| formula | symmetry | case | theory | remark | D(E) averaged from about 0.4 eV below to about 0.4 eV above EF [states/eV per atom] |
|---|---|---|---|---|---|
| Mo2NbSe8W | Pmm2 | +3% isotropic strain within the (010) plane | PBE+D3(BJ) | doubtful | 0.266 |